crystal; space group; case; theory; average volume per atom [A^3/atom]
Sb6AlP4As3; #160; -; DFT-PBEsol; 30.1
MoSTe; #164; -0.8% biaxial strain in the (0001) plane; DFT (LDA); 20.4